crystal, system, theory, remark, result
gas-phase dissociation SiCl3(OtBu)⁻ → SiCl2(OtBu) + Cl⁻, -, ωB97M-V//ωB97X-D3(BJ), not checked against measurements, dissociation energy at 0 K 1.54 eV
amorphous InGaZnO_x (In/Ga/Zn molar ratio 3/1/1), "O atom (bonded to 1 In, 1 Ga and 2 Zn; 2.60 Å from the defect) at an O vacancy holding two H (charge +2; as one H on metal and a hydroxyl; the missing O was bonded to 2 In and 2 Zn; nearest metals In at 2.0 Å, Zn at 2.2 Å, In at 2.4 Å, Zn at 2.7 Å and Zn at 3.1 Å)", DFT-r2SCAN, "not checked against measurements; a learned potential made the glass; without the cell's charged background, about 0.2 eV higher per unit of positive charge; with the core hole its sign may differ", initial-state O 1s binding-energy shift (relative to its element's mean in the defect-free film) 0.98 eV; initial-state O 1s binding-energy shift (relative to the same atom without the defect) 0.64 eV
oxygen vacancy near the a-Y2O3/a-SiO2 interface, "0.7 Å into the amorphous Y2O3 from interface 1, total charge +1, reaction: H in the O vacancy → the vacancy + H on a nearby anion", r²SCAN + harmonic transition-state theory, one path at one site in one model; only H's modes are counted; no tunnelling; not checked against measurements, "kinetic isotope effect on the forward rate, hydrogen over deuterium (at 125 °C) 1.9; kinetic isotope effect on the forward rate, hydrogen over deuterium (at 400 °C) 1.6"
the reaction Mo(CO)2* → Mo(CO)* + CO* on Si-terminated Mo3Si(110), -, rev-vdW-DF2, "this method missed its lab check; no saddle, as the path falls straight to the products", energy of the proposed path's top above the adsorbed reactant 0.42 eV